DFT results

| Compound | Symmetry | Case | Functional | Result |
|---|---|---|---|---|
| WC-type zirconium monotelluride | - | -2.4% strain applied along the [0001] axis | PBE | density of states within about 0.2 eV of the Fermi level 0.176 states/eV per atom; mean Fermi velocity 2.829 10⁵ m/s; energy relative to the unstrained cell 5.598 meV/atom; uniaxial stress, positive in tension -2.980 GPa |
| Ti2Mo2CN | I-4m2, No. 119 | - | WC | density of states within about 0.2 eV of the Fermi level 0.800 states/eV per atom |
| WSiC2 | P3m1 | - | PBE | density of states within about 0.2 eV of the Fermi level 0.266 states/eV per atom; mean Fermi velocity 4.622 10⁵ m/s; Drude plasma energy (mean over directions) 3.729 eV; Drude plasma energy (in the basal plane) 3.696 eV; Drude plasma energy (along c) 3.795 eV; resistivity times mean free path, ρλ (mean over directions) 18.04 10⁻¹⁶ Ω m² |
| rhenium | Fm-3m, No. 225 | - | PBE | density of states within about 0.2 eV of the Fermi level 0.837 states/eV per atom; mean Fermi velocity 7.459 10⁵ m/s; Drude plasma energy (mean over directions) 9.687 eV; resistivity times mean free path, ρλ (mean over directions) 4.427 10⁻¹⁶ Ω m² |